{"formula": "hafnium monocarbide", "sg": "Fm-3m", "case": "Al substitutional on C, rich limits from the elemental reference phases or the onset of spontaneous vacancy formation, neglecting secondary compound phases", "xc": "PBEsol on r²SCAN geometries", "remark": "not checked against measurements", "solution energy of Al under Hf-rich conditions, relative to bulk Al [eV]": 3.58, "solution energy of Al under C-rich conditions, relative to bulk Al [eV]": 4.79}